formula & space group & case & method & remark & result & experimental value \\
\hline
La2W2O9 & P-1 & Cd substituting for W (6-fold site), 1 in 4 & DFT-PBEsol & - & net spin moment of the cell 4 μB; largest spin moment on one atom 0.765 μB & - \\
Pb7S3Se3Te & Cm, monoclinic & Na substituting for Pb (site 2 of 7), 1 out of 21 & r²SCAN+rVV10 & - & substitution energy -0.63 eV & - \\
Hf2ZrNbN4(100) surface & I-4m2, tetragonal & 6.7 Å thick & DFT-HSE06 & - & calculated band gap 0.00 eV & - \\
LaNi2In & P63/mmc, hexagonal & Ba substituting for La, 1 out of 8 & DFT-r2SCAN & doubtful & substitution energy 1.08 eV & - \\
SrCaCr2O8 & I-4m2, tetragonal & - & DFT-PBEsol & - & formation energy -2.43 eV per atom & - \\
Ba4Na4Se3SF4 & I4mm, tetragonal & - & PET-MAD-S 1.6 (machine-learned potential) & - & formation energy -2.66 eV per atom & - \\
TaNb3As2P2 & P1, triclinic & Ti substituting for Nb (next to 2 As and 4 P), 1 out of 9 & SCAN & - & calculated gap between filled and empty levels 0.000 eV & - \\
MgScCrS4 & Imma, orthorhombic & - & DFT-HSE06 & - & calculated widest gap near the Fermi level 2.289 eV; calculated gap between filled and empty levels 2.289 eV; largest spin moment on one atom 2.986 μB & - \\
Ti3IrCo2 & P4/mmm, tetragonal & neutral Ti vacancy defect (13-fold site), cell size N_atoms = 24 & DFT-PBEsol & doubtful: a label or description may not fit the structure that was computed & net spin moment of the cell 5.161 μB & - \\
Mg3SnSTeSe2 & Cm, monoclinic & - & DFT-r2SCAN & - & mean electron effective mass 0.35 electron masses & - \\
UN2 (uranium dinitride) & Fm-3m, cubic & (111)-oriented surface, 15.1 Å thick & mTASK & - & calculated smallest direct gap 1.270 eV & - \\
Hf2Zr3S7Se3 & Cm, monoclinic & nanosheet, layer count 1 & MS0 & - & electron affinity 5.07 eV & - \\
Fe4CoGa & Cm, monoclinic & - & DFT-HSE06 & - & net magnetic moment 2.23 μB per atom & - \\
TiGe2 (titanium digermanide) & - & (0001) surface slab, thickness of about 11 Å, with substitution of the outermost Ti by Hf & DFT-r2SCAN & - & work function 3.72 eV & - \\
ordered ScSe0.25S0.75 & P63/mmc, hexagonal & neutral S vacancy defect (site 2 of 2), cell size N_atoms = 48 & DFT-r2SCAN & - & density of states within about 0.4 eV of the Fermi level 0.482 states/eV per atom & - \\
MnRh5In4 & P4/mmm & (110) surface, 4.5 Å film & DFT-PBEsol & - & density of states within about 0.2 eV of the Fermi level 0.801 states/eV per atom; spin polarisation near the Fermi level 9.65 %; largest spin moment on one atom 3.640 μB & - \\
Na3NbSe4 & I-43m, cubic & - & PET-OMAD-S (machine-learned potential) & - & volume 25.0 Å³ per atom & - \\
V9Mo2 & C2/m, monoclinic & Zr substituting for vanadium (site 3 of 5), 5.56% Zr-doped & DFT-HSE06 & - & density of states within about 0.4 eV of the Fermi level 0.899 states/eV per atom & - \\
NbRu2RhAl2(110) surface & P4mm, tetragonal & 8.6 Å thick & DFT-r2SCAN & - & mean distance to the nearest neighbour 2.562 Å; distance between the film's outermost nuclei 6.814 Å; shortest distance between two atoms 2.487 Å & - \\
Cs2NaTbCl6 & Fm-3m, cubic & Br substituting for Cl, 1 out of 18 & DFT-HSE06 & - & calculated gap between filled and empty levels 5.962 eV; net spin moment of the cell 18 μB; largest spin moment on one atom 5.886 μB & - \\
Y3ScO & R-3m, rhombohedral & N substituting for O, 1 out of 7 & DFT-r2SCAN & - & lattice constant a 6.903 Å; lattice constant c 8.454 Å; mean distance from the doped site to its 6 nearest neighbours 2.422 Å; change in volume per atom 0.309 % & - \\
CoPt(001) surface & P4/nmm, tetragonal & 21.7 Å thick & DFT-r2SCAN & - & work function 5.51 eV & - \\
Ag & Fm-3m & (311) surface, 7.3 Å film & DFT-HSE06 & - & work function 4.05 eV & Ag (Fm-3m): work function 4.7 eV (mean of literature values) \\
Mg2ScBiO6 & R3 & Sn substituting for Sc, 1 in 7 & DFT-PBEsol & - & substitution energy 4.67 eV & - \\
ZrB12 (zirconium dodecaboride) & Fm-3m, cubic & (001)-oriented surface, 11.0 Å thick & optB88-vdW & - & density of states within about 0.2 eV of the Fermi level 0.164 states/eV per atom & - \\
UCu2P2(11-20) surface & P-3m1, trigonal & 3.8 Å thick & DFT-r2SCAN & - & density of states within about 0.2 eV of the Fermi level 0.346 states/eV per atom; spin polarisation near the Fermi level 58.43 %; largest spin moment on one atom 2.221 μB & - \\
Mg4RhAg & P4/mmm, tetragonal & Zn substituting for Ag, 1 out of 4 & DFT-HSE06 & doubtful & density of states within about 0.4 eV of the Fermi level 0.235 states/eV per atom & - \\
Zr3Ti3SiAs2(10-10) surface & P-62m, hexagonal & 6.0 Å thick & DFT-r2SCAN & - & mean distance to the nearest neighbour 2.626 Å; distance between the film's outermost nuclei 4.514 Å; shortest distance between two atoms 2.519 Å & - \\
KNa2AcI6 & R3, rhombohedral & neutral Na vacancy defect (site 2 of 2), cell size N_atoms = 30 & DFT-r2SCAN & - & net spin moment of the cell 1 μB; largest spin moment on one atom 0.126 μB & - \\
MgH4O2At2 & C2/m, monoclinic & - & DFT-HSE06 & - & lattice constant a 8.870 Å; lattice constant b 9.474 Å; lattice constant c 4.381 Å & - \\
L12-ordered CrPt3 & - & Ga substituting for Cr, 1 out of 8 & DFT-PBEsol & - & density of states within about 0.4 eV of the Fermi level 1.056 states/eV per atom; spin polarisation near the Fermi level 57.35 %; net spin moment of the cell 18.39 μB; largest spin moment on one atom 2.723 μB & - \\
Sr3Gd4O9 & R3, rhombohedral & neutral Sr vacancy defect (site 1 of 3), cell size N_atoms = 32 & DFT-HSE06 & - & calculated widest gap near the Fermi level 3.197 eV; calculated gap between filled and empty levels 0.066 eV; net spin moment of the cell 54 μB; largest spin moment on one atom 6.934 μB & - \\